Calculated properties

bare m-HfO2(001) surface, C atom (bonded to 2 H and 2 C; one of 2 alike) of intact adsorbed Ru(EtCp)2, adsorbed at an areal density of 0.95/nm²
functional: r²SCAN ΔSCF on r²SCAN+rVV10 geometries
remark: not checked against measurements; the surface is metastable, as it has a lower form; partly dissociated, with a bond stretched by over 18%; a bond of the surface opens
core-level C 1s binding-energy shift (relative to C bonded to 2 H and 2 C in gaseous Ru(EtCp)2): -0.06 eV
initial-state part of the C 1s shift (relative to C bonded to 2 H and 2 C in gaseous Ru(EtCp)2): 0.92 eV
final-state (screening) part of the C 1s shift (relative to C bonded to 2 H and 2 C in gaseous Ru(EtCp)2): -0.98 eV